Simulation summary

orthorhombic CaZn2(011) surface (Imma); PET-MAD; NH3 dissociation TS energy from a machine-learning potential on structures it optimized 0.31 eV; machine learning force field (MLFF) energy of nondissociative NH3 adsorption at MLFF-relaxed geometries -0.82 eV; machine-learned force field (MLFF) energy of side-by-side NH3 dissociation products at MLFF-optimized geometries -0.74 eV
GaN grown in a hydrogen ambient (10^−2 bar, 1250 °C, anion share 0.9) with Mg at a doping level of 10^15.8 cm⁻³ and given a post-growth anneal at 800 °C; our DFT code (r²SCAN) (remark: hydrogen from H2 or its compound with the anion, whichever gives it the lower chemical potential); Fermi energy ε_F at a temperature of 300 K 0.259 eV; acceptor ionization energy 0.218 eV
GaSb, doped with 10^17.3 cm⁻³ Zn and 10^19.2 cm⁻³ B, grown at 700 °C with anion share 0.5 and 10^−1 bar of hydrogen, annealed at 700 °C; VASP (PBEsol with hybrid band edges); log10 of the free hole concentration p in cm⁻³ 18.98; acceptor ionization energy 0.0107 eV; log10 of the compensating charge density in cm⁻³ 15.81; dopant supersaturation 0.956 eV
hexagonal BaC6 (P63/mmc); r²SCAN+rVV10; net spin moment 0.00 Bohr magnetons per atom
BP, doped with 10^19.8 cm⁻³ Be, grown at 1100 °C with anion share 0.25; VASP (PBEsol with hybrid band edges); log10 of the free hole concentration p in cm⁻³ 19.73; acceptor ionization energy 0.0792 eV; log₁₀ solid solubility (cm⁻³) 19.09; dopant supersaturation 0.369 eV
trigonal CaPtAl4Si2 (P-3m1); DFT-PBEsol; computed E_gap 0.00 eV
rhombohedral BaSrTi2O6 (R3m); DFT-r2SCAN; static permittivity ε_s in the screened Coulomb potential of a point charge 71.5
hexagonal CuScO3 (P63/mmc); DFT-r2SCAN; formation energy from the elements -2.17 eV per atom